DFT results

Compound & Space group & System & Functional & Remark & Surface energy γ [J/m²] \\
\hline
orthorhombic Cu2S3Si & Cmc21 & (110) slab, thickness t = 16.3 Å & HSE06 hybrid DFT & - & 0.39 \\
tetragonal Si2C (disilicon carbide) & I-4m2 & (100) slab, thickness t = 4.9 Å & DFT-LDA & doubtful: it includes the strain energy of another functional's geometry & 2.04 \\